Task: estimate the r2SCAN+rVV10 result for rock salt ZnO with uncompensated vacancies on 6.25% of the O sites (relaxed lattice, Zn₄₈O₄₅ simulation cell) (remark: an electronic state is unsure).
Answer: effective number of nearest neighbors of Zn 5.6, d_mean(Zn), bond length 2.131 angstrom, effective number of nearest neighbors of O 6.0 and d_mean(O), bond length 2.126 angstrom

Q: What does r2SCAN+rVV10 give for ZnO (wurtzite), Be content 4.17% of cation sites (relaxed lattice parameters and positions (zero stress), one Zn₄₆Be₂O₄₈ SQS, no configurational averaging)?
A: The effective number of nearest neighbors of Zn is 4.0, the d_mean(Zn), bond length is 1.965 angstrom, the effective number of nearest neighbors of Be is 4.0, the d_mean(Be), bond length is 1.691 angstrom, the effective number of nearest neighbors of O is 3.9 and the d_mean(O), bond length is 1.943 angstrom.

Q: What does r2SCAN+rVV10 give for (Li, Sc)-codoped ZnO in the rocksalt structure (25% and 25% of cation sites, respectively) (relaxed lattice parameters and positions (zero stress), one Zn₂₄Li₁₂Sc₁₂O₄₈ SQS, no configurational averaging)?
A: The effective number of nearest neighbors of Zn is 5.8, the d_mean(Zn), bond length is 2.122 angstrom, the effective number of nearest neighbors of Sc is 5.8, the d_mean(Sc), bond length is 2.101 angstrom, the effective number of nearest neighbors of Li is 5.6 and the d_mean(Li), bond length is 2.157 angstrom.

Q: What does r2SCAN+rVV10 give for wurtzite Zn0.67Mg0.33O with Sn on 2.08% of the cation sites and compensating vacancies on 2.08% of the cation sites (stress-free, one quasi-random Zn30Mg16SnO48 cell)?
A: The effective number of nearest neighbors of Zn is 4.0, the d_mean(Zn), bond length is 1.971 angstrom, the effective number of nearest neighbors of Mg is 3.9, the d_mean(Mg), bond length is 1.961 angstrom, the effective number of nearest neighbors of Sn is 4.9 and the d_mean(Sn), bond length is 2.030 angstrom.